{"compound": "gas-phase oxidative addition Ir(hfac)(CO) + NH3 → IrH(hfac)(NH2)(CO)", "system": "hfac: hexafluoroacetylacetonate", "method": "ωB97X-D3(BJ)", "remark": "a species has a lower, rearranged form", "r(N···H) in the product (cleaved bond) [Å]": 2.98, "Mayer's bond order for the ruptured nitrogen-hydrogen bond in the reaction product": 0.06, "length of the new iridium–nitrogen bond in the reaction product [Å]": 1.92, "Mayer bond order of the product's new iridium–nitrogen bond": 1.13, "length of the new iridium–hydrogen bond in the reaction product [Å]": 1.55, "Mayer bond order of the product's new iridium–hydrogen bond": 0.94}
{"compound": "aqueous oxidation of the Si-Si bond of Si(OH)F-Si on an edge of a ten-atom cage cut from silicon and capped with H, as on a (100) face (a cluster model of silicon) by peracetic acid", "system": "multistep oxidation in 1 M etchant with 3 extra explicit solvent waters", "method": "LC-ωPBE-D3(BJ)/SMD//B3LYP-D4", "remark": "this method missed its lab check; the change with temperature is unreliable", "log10 of the reaction rate per bond in 1/s from the Eyring equation at 80 °C with 1 M etchant": -1.4}
{"compound": "gas-phase dissociative electron attachment e⁻ + Sn(O)Me → SnO + CH3⁻", "method": "CCSD(T)//ωB97X-D3(BJ)", "remark": "not checked against measurements", "thermochemical threshold at 0 K [eV]": 0.34}
{"compound": "SiH2OC(CH3)(CHC(CH3)(O)) adsorbed on Mo(110)", "method": "rev-vdW-DF2", "d_O–Si of the adsorbed species [Å]": 1.89, "longest Si-H bond length in the adsorbate [Å]": 1.67}
{"compound": "Al occupying Sc sites at the coincidence-lattice interface of Al3Sc(111) against Ta-terminated TaN(0001) (WC structure)", "system": "antisite coverage of 1 per 0.87 nm², lattice matching 1:4 (surface cells), θ = 0°, ε(TaN) = -1.6%, -1.6%", "method": "r²SCAN", "remark": "this method missed its lab check; an idealized interface, with no sites tried inside the TaN; the host has moments that may be an artifact; the conductor would break within itself first", "Rice–Wang ΔW per antisite atom segregated to the TaN fracture surface (negative if embrittling) [eV]": 0.52, "ΔW_sep, antisite on the TaN fracture surface, per unit area [J/m^2]": 0.10}
{"compound": "monoclinic (P21/c) ZrO2 with Ga on 6.25% of the cation sites and compensating vacancies on 1.56% of the O sites", "system": "clamped to the polar phase's (001) plane at +1% biaxial strain, in its own lowest orientation, one quasi-random Zr30Ga2O63 cell", "method": "r2SCAN+rVV10", "remark": "not checked against measurements", "mean static dielectric constant at fixed strain": 19.2, "clamped static ε⊥ with the long axis and the twofold axis in-plane": 21.9, "⟨ε∞⟩": 4.79, "lowest principal static dielectric constant at constant strain": 16.2, "middle eigenvalue of the static dielectric tensor at fixed strain": 19.4, "ε_max^S (static, largest principal value)": 22.1}
{"compound": "ordered InAs0.25P0.75", "space_group": "#215", "system": "Na interstitial, atomically ordered alloy, growth limit most favourable to defect formation, sodium chemical potential of -0.7 eV measured from the element", "method": "r2SCAN+rVV10 with HSE06 band edges", "remark": "a lower state may be missing; not checked against measurements", "ΔEf(q = +1) with the Fermi energy at the VBM [eV]": -0.09, "ΔHf (EF = E_VBM + Eg/2) [eV]": 0.48}
{"compound": "diamond cubic Si", "system": "pair made of a Si vacancy and a H interstitial, net spin moment: 0 μB for charge +1, 1 μB for charge 0", "method": "HISS", "remark": "the carrier changes its orbital on the way; such barriers missed their lab check, and real ones can be far lower", "classical hole trapping barrier from configuration-coordinate potential energy curves, defect charge 0 before capture [eV]": 0.21}
{"compound": "wurtzite GaN", "space_group": "P63mc", "system": "F on N's site, net spin 0 μB at charge +2 and 1 μB at charge +1", "method": "r²SCAN", "remark": "one charge is never the lowest (negative U); this method missed its lab check", "transition level ε(+2/+1) measured from the VBM [eV]": 2.29, "transition level ε(+2/+1) measured down from the CBM [eV]": 0.07}
{"compound": "a free-standing (010) film of 2 cation layers cut from polar orthorhombic (Pca21) ZrO2", "system": "polar axis c, with 2 × (O replaced by 2 F) on each face per 27 Å² cell", "method": "PBEsol on r2SCAN+rVV10 geometries", "remark": "not checked against measurements; the film left that phase as it relaxed, and what it became depends on the search", "slab excess energy over the bulk crystal and isolated HF and H2O at 0 K, divided by the combined area of both faces [J/m^2]": -1.333, "ΔE vs. bulk m-phase (P21/c) and free HF and H2O at 0 K [meV per cation]": -1063.0, "unsigned vacuum potential jump ΔV_vac between opposite faces [eV]": 0.00}
{"compound": "clean W(110)", "system": "reaction B2H6 → H* + B2H5* (dissociative adsorption), 1.13 nm² supercell", "method": "rev-vdW-DF2//r2SCAN+rVV10", "remark": "not checked against measurements; other bonds change too", "reaction energy with the separated reactants as the zero of energy, to the product [eV]": -2.02}
{"compound": "the gas-phase dissociation IrOF2⁻ → IrOF + F⁻", "method": "ωB97M-V//ωB97X-D3(BJ)", "remark": "not checked against measurements", "dissociation energy at 0 K [eV]": 2.91}